We ran HSE06 on a Ni atom occupying a Ge lattice site in tetragonal germanium dioxide (charge -1, spin 1/2, about D2h symmetry, nucleus: Ge with 6 O at 1.87 to 1.94 Å, 3.4 Å from the atom with the most spin, mean of 4 alike) (remark: the isotropic part lacks core polarization) and found that its isotropic hyperfine coupling A_iso of the ⁷³Ge nucleus is -1.45 MHz and its ⁷³Ge anisotropic hf coupling A_aniso (A∥ = A_iso + 2A_aniso) is -0.06 MHz.
We ran PBEsol ΔSCF on HSE06 geometries on an added O atom (bonded to 1 H at 0.96 Å and 1 Si at 1.63 Å with an angle of 113°; 1.9 Å into the amorphous SiO2 from the interface) at a Si dangling bond (backed by two O and one Si) with added OH (charge 0; 1.6 Å into the amorphous SiO2 from the interface) in a stack of Si(110)–SiO2 interface (remark: atoms' shifts narrowly missed their lab check; one small model of the interface) and found that its core-level shift (CLS) of O 1s from its mean binding energy inside the pristine (defect-free) amorphous SiO2 is -0.61 eV, its O 1s initial-state shift with respect to the average binding energy in the interior of the amorphous SiO2 without the defect is -0.20 eV and its core-hole screening part of the oxygen 1s XPS peak shift from the mean position inside the defect-free amorphous SiO2 layer is -0.41 eV.
When an In atom (bonded to 6 O; 3.82 Å from the defect) at interstitial H (charge -1; as a hydroxyl; nearest metals In at 2.6 Å, In at 2.6 Å, Ga at 2.8 Å, Ga at 2.9 Å and In at 2.9 Å) in amorphous In-Ga oxide (In:Ga = 2:1) is calculated with LAK on r2SCAN geometries (remark: such values missed their lab check, which had only other elements; a learned potential made the glass; it may ionize in a larger cell; metals trap two of the electrons, and in HSE06 such forms are almost never as stable as charge +1; includes a lasting rearrangement of the glass), the ¹¹⁵In quadrupolar coupling constant C_Q is 275 MHz.
When a C atom occupying an O lattice site in zinc oxide (ZnO) (spin state with total moment 3 μB for defect charge +1 and 2 μB for defect charge 0) is calculated with HISS (remark: one charge is never the lowest (negative U); the carrier changes its orbital on the way; such barriers missed their lab check, and real ones can be far lower), the Marcus activation energy for electron capture by the defect in charge state +1 is 0.10 eV, the classical barrier to hole trapping by the defect in charge state 0, from configuration-coordinate curves is 0.33 eV and the Marcus barrier for hole capture in charge state 0 is 0.22 eV.